At the r2SCAN level, one Cl atom replacing one O atom in a-InGaZnO$_{4}$ at a reduced density of 5.24 g/cm³ (in place of an O atom that had two Ga neighbors at 1.81 and 1.86 Å and one Zn neighbor at 2.00 Å) (remark: a learned potential made the glass; not checked against measurements; one site in one model) shows an O vacancy filling energy relative to ½Cl$_{2}$ (q = 0 empty, q = +1 filled, E$_{F}$ at the CBM, negative if exothermic) of -2.21 eV and an O vacancy filling energy relative to ½Cl$_{2}$ (q = +2 empty, q = +1 filled, E$_{F}$ at the CBM, negative if exothermic) of -3.00 eV. At the DD-PBE0 level, F on O's site in amorphous In-Zn oxide (In:Zn = 2:1) (at an O site originally bonded to Zn at 1.90 Å, In at 2.05 Å, In at 2.08 Å) (remark: a learned potential made the glass; not checked against measurements; one site in one model) shows an O vacancy filling energy relative to ½F$_{2}$ (q = 0 empty, q = +1 filled, E$_{F}$ at the CBM, negative if exothermic) of -3.86 eV and an O vacancy filling energy relative to ½F$_{2}$ (q = +2 empty, q = +1 filled, E$_{F}$ at the CBM, negative if exothermic) of -3.84 eV. At the HSE06 (relaxed in HSE06) level, N on O's site in amorphous Ga-Zn oxide (Ga:Zn = 1:2) (at an O site originally bonded to Ga at 1.85 Å, Zn at 1.97 Å, Zn at 2.02 Å, Zn at 2.12 Å) (remark: a learned potential made the glass; not checked against measurements, and a related check on crystals missed; one site in one model) shows an O vacancy filling energy relative to ½N$_{2}$ (q = 0 empty, q = -1 filled, E$_{F}$ at the CBM, negative if exothermic) of 0.36 eV and an O vacancy filling energy relative to ½N$_{2}$ (q = +2 empty, q = -1 filled, E$_{F}$ at the CBM, negative if exothermic) of -0.29 eV.